We ran DFT-PBE on rhombohedral FePd (iron palladium) in R-3m, no. 166 (AFM, alternating (0001) planes) (remark: doubtful: it includes the strain energy of another functional's geometry) and found that its ΔE relative to the FM-initialized calculation is 38.69 meV per Fe atom. We ran r2SCAN+rVV10 on cubic KTaO3 (potassium tantalate) in Pm-3m, no. 221 (initial structure: R3c) (remark: doubtful: it includes the strain energy of another functional's geometry) and found that its energy per atom referenced to the Pnma structure is -308.2 meV atom⁻¹.